PBEsol run on Al2NiSc [Cmcm, orthorhombic], (001)-oriented surface, thickness t = 10.0 Å finished: calculated E_gap = 0.00 eV
r2SCAN run on AlNiGd [P-62m, hexagonal], (10-10)-oriented surface, thickness t = 17.7 Å finished: calculated E_gap = 0.00 eV
HSE06 run on SnGeTe2 [Pmc21], sheet, 3 layers finished: calculated E_gap = 0.59 eV
HSE06 run on Y5NiAu4 [P4/mmm], (101) surface, 13.8 Å film finished: calculated E_gap = 0.00 eV
HSE06 run on Ga3Rh2RuSc3 [P-62m, hexagonal], (10-10)-oriented surface, thickness t = 18.9 Å finished: calculated E_gap = 0.00 eV
MS-B86bl run on W3Nb2Ta [P2/m, monoclinic] finished: calculated E_gap = 0.00 eV
PBEsol run on NbCaB4, (11-20)-oriented slab, approximately 8 Å thick finished: calculated E_gap = 0.00 eV
r2SCAN run on Cu4Ti3Si2 [P-62m, hexagonal] finished: calculated E_gap = 0.00 eV